Calculated properties

[GGA-PBEsol] Al4SrBaO8 in P1, triclinic: calculated band gap = 4.17 eV
[mTASK] skippenite (Bi2Se2Te) in R-3m, rhombohedral, Mo replacing Bi (Mo_{Bi}), on 1 of 14 sublattice sites: M_tot per cell = 3.005 μB, largest local magnetic moment (spin contribution) = 2.708 μB
[HSE] (010) ZrLu2O5 surface in Cmcm, orthorhombic, 10.9 Å slab: calculated lowest direct band-gap energy E_dir = 4.402 eV
[r2SCAN+SOC] Ge3Se4 in C2/m, (010) surface, 3.7 Å film (remark: doubtful): electronic density of states near the Fermi level (within about 0.2 eV) = 0.269 states/eV per atom
[GGA-PBEsol] AgW5, (010) thin film, approximately 14 Å thick, {100} in cubic notation: calculated band gap = 0.00 eV
[r²SCAN] triclinic cupric tungstate (remark: not the ground state): calculated largest spacing between adjacent energy levels near the Fermi level = 0.970 eV, calculated HOMO-LUMO gap = 0.809 eV [experimental value: band gap 2.25 eV]
[BEEF-vdW] (100) CuLa3 surface in Pnma, orthorhombic, 7.0 Å slab (remark: doubtful: it includes the strain energy of another functional's geometry): surface energy σ = 0.85 J/m^2
[GGA-PBEsol] (010) CuGe2As3 surface in Imm2, orthorhombic, 11.8 Å slab: work function Φ = 4.70 eV